tetragonal strontium iron rhodium germanide (SrFeRhGe2) (space group I-4m2, tetragonal) was studied in r²SCAN, where its total magnetic moment per atom equals 0.0 μB per atom.

Within r2SCAN+rVV10, monoclinic Cu1 O8 S2 (space group C2/m, monoclinic) is found to have a total magnetic moment per atom of 0.0 μB per atom.

orthorhombic Y11Fe4Ga9 intermetallic (space group Cmmm, orthorhombic) was studied in r²SCAN, where its total magnetic moment per atom equals 0.0 μB per atom.

orthorhombic lanthanum platinum silicide (La3PtSi3) (space group Imm2, orthorhombic) was studied in r²SCAN, where its total magnetic moment per atom equals 0.1 μB per atom.

Sr3Mn2AlO9 (space group P-3m1) was studied in r2SCAN+U, where its total magnetic moment per atom equals 0.0 μB per atom.

Within r²SCAN, Cu2MnAlSe4 (space group I-4) is found to have a total magnetic moment per atom of 0.5 μB per atom.

Within r2SCAN+rVV10, orthorhombic cobalt titanium telluride (CoTiTe2) (space group Cmce, orthorhombic) is found to have a total magnetic moment per atom of 0.2 μB per atom.

BaUP2S8 (space group P42/mbc) was studied in r2SCAN+rVV10, where its total magnetic moment per atom equals 0.2 μB per atom.

orthorhombic thallium plutonium sulfide (TlPu2S6) (space group Immm, orthorhombic) was studied in r²SCAN, where its total magnetic moment per atom equals 1.0 μB per atom.

orthorhombic scandium iron carbide (ScFe2C2) (space group Fddd, orthorhombic) was studied in r²SCAN, where its total magnetic moment per atom equals 0.1 μB per atom.

monoclinic C9H8MnO6 (space group P21, monoclinic) was studied in r2SCAN+rVV10, where its total magnetic moment per atom equals 0.0 μB per atom.

Within r²SCAN, tetragonal CaY intermetallic (space group P4/nmm, tetragonal) is found to have a total magnetic moment per atom of 0.2 μB per atom.

GdCu2O4 (space group I41/a) was studied in r²SCAN, where its total magnetic moment per atom equals 0.0 μB per atom.

monoclinic sodium nickel manganese oxide (Na4Ni3MnO8) (space group C2/m, monoclinic) was studied in r2SCAN+U, where its total magnetic moment per atom equals 0.2 μB per atom.

Within r²SCAN, V4CrAl3 (space group Pmmm) is found to have a total magnetic moment per atom of 0.0 μB per atom.

Within r²SCAN, cubic HfZrCoNi intermetallic (space group F-43m, cubic) is found to have a total magnetic moment per atom of 0.1 μB per atom.

tetragonal Ti8Cu3Zn intermetallic (space group P4/mmm, tetragonal) was studied in r²SCAN, where its total magnetic moment per atom equals 0.0 μB per atom.

Within r2SCAN+U, monoclinic Fe3 Ge2 O8 (space group P21/c, monoclinic) is found to have a total magnetic moment per atom of 0.3 μB per atom.

Within r2SCAN+U+rVV10, CdI2-type VCl2 (space group P-3m1, trigonal) is found to have a total magnetic moment per atom of 0.0 μB per atom.

tetragonal TaV5Mo2 intermetallic (space group I4/mmm, tetragonal) was studied in r²SCAN, where its total magnetic moment per atom equals 0.3 μB per atom.

hexagonal silver manganese sulfide (AgMnS2) (space group P63/mmc, hexagonal) was studied in r²SCAN, where its total magnetic moment per atom equals 0.0 μB per atom.

Sc2Cr4Ge3C3 (space group C2/c) was studied in r²SCAN, where its total magnetic moment per atom equals 0.0 μB per atom.

Within r²SCAN, tetragonal yttrium manganese iridium silicide (Y2MnIr3Si4) (space group P-4m2, tetragonal) is found to have a total magnetic moment per atom of 0.0 μB per atom.

Within r²SCAN, Sc2NbNi9 (space group P4/mmm) is found to have a total magnetic moment per atom of 0.0 μB per atom.

HfMnCo (space group Imma) was studied in r²SCAN, where its total magnetic moment per atom equals 1.2 μB per atom.

rhombohedral Ca2Ni16In intermetallic (space group R3m, rhombohedral) was studied in r²SCAN, where its total magnetic moment per atom equals 0.4 μB per atom.

Within r²SCAN, tetragonal C1 Ge2 Mn6 N1 (space group P-4m2, tetragonal) is found to have a total magnetic moment per atom of 0.0 μB per atom.

orthorhombic gadolinium osmium boride (Gd2OsB6) (space group Pbam, orthorhombic) was studied in r²SCAN, where its total magnetic moment per atom equals 1.6 μB per atom.

orthorhombic americium titanium oxide (Am2Ti2O7) (space group Cmc21, orthorhombic) was studied in r²SCAN, where its total magnetic moment per atom equals 1.1 μB per atom.

Within r²SCAN, orthorhombic ZrVCo intermetallic (space group Amm2, orthorhombic) is found to have a total magnetic moment per atom of 0.0 μB per atom.

hexagonal lanthanum cobalt indium germanide (La3CoIn3Ge2) (space group P-62m, hexagonal) was studied in r²SCAN, where its total magnetic moment per atom equals 0.0 μB per atom.

Ti5RhZn4 (space group P4/mmm) was studied in r²SCAN, where its total magnetic moment per atom equals 0.0 μB per atom.